Computed values

* MoP (P-6m2), free-standing 3.02 nm thick (0001) film, 19 atomic layers, both faces Mo-terminated, with 5.5 F atoms/nm² adsorbed in an ordered layer on the top face: r²SCAN height of F above the film's highest atom 1.47 Å, shortest distance from adsorbed F to Mo 2.27 Å
* Co (P63/mmc), free-standing 0.79 nm thick (0001) film, 4 atomic layers, with 9.6 F atoms/nm² adsorbed in an ordered layer on the top face: GGA-PBEsol height of F above the film's highest atom 1.36 Å, shortest distance from adsorbed F to Co 1.97 Å